DFT results

1. CaAu6Ge2 (space group P4/mmm), neutral Au vacancy (14-fold site), 36-atom cell, from the pure elements: DFT-LDA (remark: doubtful: it includes the strain energy of another functional's geometry) energy of formation 1.3 eV
2. Co3PdNi2 (space group P3m1), (11-20) surface, 7.6 Å film: HSE06 hybrid DFT calculated band-gap energy 0.0 eV
3. Hf₅C₄N(010) surface (space group No. 71), 6.9 Å slab: r²SCAN+SOC (remark: doubtful) work function Φ 3.3 eV
4. Na₂PdH₄ (space group No. 139), Fe_Pd, 1 in every 4 substituted: GGA-PBEsol (remark: doubtful: the run may have ended in a false, metastable or unconverged electronic or spin state) calculated largest eigenvalue gap in the neighborhood of the Fermi level 1.044 eV, calculated energy gap between occupied and unoccupied states 0.000 eV
5. LiCr2IO6 (space group R3): r2SCAN meta-GGA (remark: doubtful: it includes the strain energy of another functional's geometry) formation energy per atom -1.6 eV per atom
6. SrPdIn(001) surface (space group No. 62), 4.2 Å slab: GGA-PBEsol (remark: doubtful) density of states within about 0.2 eV of the Fermi energy 0.656 states/eV per atom
7. Rb2SnZn2Te4 (space group C2/m), (010) surface, 8.9 Å film: HISS+SOC EA 2.7 eV
8. CePd₂In (space group No. 194), Ag_In, 1 in every 8 substituted: SOGGA density of states within about 0.4 eV of the Fermi energy 2.547 states/eV per atom, spin polarisation in the vicinity of the Fermi level 38.24 %, net magnetic moment of the simulation cell (spin only) 3.992 μ_B, largest atomic spin magnetic moment 0.449 μ_B
9. Sr5Si2Bi (space group I4/mcm), neutral Si vacancy, 32-atom cell, from the pure elements: DFT-LDA (remark: doubtful: it includes the strain energy of another functional's geometry) energy of formation 2.3 eV
10. Mg2In3MnS8 (space group R-3m), Ag substituting for Mg, 1 in 4: PBEsol+DMFT max. long-lived d moment (PM state) 3.956 μ_B, maximum equal-time d-shell moment 4.079 μ_B
11. Ir₂Rh (space group No. 123), neutral Ir_Rh, 54-atom host supercell, Ir-rich regime: GGA-PBEsol energy of formation -0.1 eV
12. Ga8PAs4Sb3 (space group Cm), neutral Sb-on-As antisite (site 2 of 4), 32-atom cell, from the pure elements: r2SCAN meta-GGA energy of formation 0.5 eV
13. Hf₆PtGe₂ (space group No. 157), Au_Pt, 1 in every 6 substituted: mBEEF (remark: doubtful: it includes the strain energy of another functional's geometry) substitution energy 1.3 eV
14. Ti₃Cu₂Al₄(010) surface (space group No. 12), 8.5 Å slab: AM05 work function Φ 4.2 eV
15. MgCd2ZnSe4 (space group P-42m), neutral Zn vacancy, 32-atom cell, from the pure elements: DFT-LDA (remark: doubtful: it includes the strain energy of another functional's geometry) energy of formation 3.8 eV
16. Zr₅AlSn₃ (space group No. 193), neutral Snᵢ, 36 atoms per supercell: GGA-PBEsol density of states within about 0.4 eV of the Fermi energy 0.590 states/eV per atom